Simulation summary

| Compound | Space group | Functional | Remark | Result |
|---|---|---|---|---|
| Ce₃SiN₄ | I4/mcm, no. 140 | DFT-r2SCAN | the magnetic order is undecided | maximum local magnetic moment 0.91 Bohr magnetons; volume magnetization μ_0M 0.22 T; abs((N_↑ − N_↓)/(N_↑ + N_↓)) at E_F 80 %; energy advantage of parallel spin alignment over the best alternative arrangement 0.0 meV per magnetic atom |
| orthorhombic perovskite ScVO₃ | - | DFT-r2SCAN | the magnetic order is undecided | maximum local magnetic moment 1.48 Bohr magnetons; volume magnetization μ_0M 0.00 T; energy advantage of parallel spin alignment over the best alternative arrangement 0.0 meV per magnetic atom |
| CaFe₅O₉ | P2₁/c, no. 14 | r²SCAN+U | - | maximum local magnetic moment 3.89 Bohr magnetons; volume magnetization μ_0M 0.00 T; energy advantage of parallel spin alignment over the best alternative arrangement -181 meV per magnetic atom |
| MnFe₄Co₂Al | Pmma, no. 51 | DFT-r2SCAN | - | maximum local magnetic moment 3.18 Bohr magnetons; volume magnetization μ_0M 0.00 T; abs((N_↑ − N_↓)/(N_↑ + N_↓)) at E_F 0.00 %; energy advantage of parallel spin alignment over the best alternative arrangement -14.7 meV per magnetic atom |